First-principles data

Ni substituting for Si at the Σ3 (111)[1-10] symmetric tilt boundary in fluorite NiSi2, areal concentration: one antisite defect in every 0.88 nm² by GGA-PBEsol (remark: not checked against measurements) → Rice-Wang embrittlement energy per antisite atom, negative if embrittling, antisite atom at the most stable site of either fracture surface -1.13 eV